LaNi3 (R-3m, rhombohedral), +1% uniaxial strain parallel to [1-100] / PBEsol / ⟨ε⊥⟩: -0.357 %
LaH2F (P6/mmm), +2% uniaxial strain along [11-20] / PBEsol / ⟨ε⊥⟩: -0.301 %
ordered Mo0.5W0.5N (P-3m1, trigonal), -1.2% uniaxial strain parallel to [0001] / PBE / ⟨ε⊥⟩: 0.367 %
ordered Zn0.25Cd0.75Se (I-42m, tetragonal), -1.6% uniaxial strain parallel to [110] / PBE+D3(BJ) / ⟨ε⊥⟩: 0.747 %
PbSnTe2 (P4/mmm, tetragonal), +2.4% uniaxial strain parallel to [001] / r2SCAN / ⟨ε⊥⟩: -0.110 %
AgCuSe (P4/nmm, tetragonal), +0.5% uniaxial strain parallel to [110] / PBEsol / ⟨ε⊥⟩: -0.218 %
Sc2InGaO6 (R3, rhombohedral), -1.5% uniaxial strain parallel to [11-20] / PBE / ⟨ε⊥⟩: 0.521 %
NiAgCu2 (I-4m2, tetragonal), +1.2% uniaxial strain parallel to [110] / r2SCAN / ⟨ε⊥⟩: -0.433 %
Mg2HfSiO6 (R3, rhombohedral), -1.2% uniaxial strain parallel to [0001] / PBE / ⟨ε⊥⟩: 0.176 %
ordered HgSe0.5Te0.5 (P3m1, trigonal), -1.2% uniaxial strain parallel to [11-20] / PBEsol / ⟨ε⊥⟩: 0.436 %
Mg14AgSb (P-6m2, hexagonal), +1% uniaxial strain parallel to [0001] / r2SCAN / ⟨ε⊥⟩: -0.165 %
chalcopyrite MgSiP2 (I-42d, tetragonal), +1.6% uniaxial strain parallel to [001] / PBEsol / ⟨ε⊥⟩: -0.582 %